First-principles data

SiO2(101) (α-cristobalite, 4.9 single silanols/nm²), band of the Si-O stretch of O bonded to Mo and Si (mixed with the Mo-O stretch of O bonded to Mo and Si; one mode per cell) at the reacting site after the step O-MoCl4* + BEt3 → O-MoEtCl3* + BEt2Cl (earlier: MoCl5 binds at O-H and loses Cl as HCl), 1.6 nm² cell; rev-vdW-DF2 (remark: not checked against measurements; the product may have lower forms); infrared intensity per cell for polarization perpendicular to the surface: 460 km/mol